DFT results

| Crystal | Symmetry | Functional | Modulus of rigidity [GPa] | Elastic modulus [GPa] |
|---|---|---|---|---|
| La4Se7S | P1 | r2SCAN+D4 | 38 | 96 |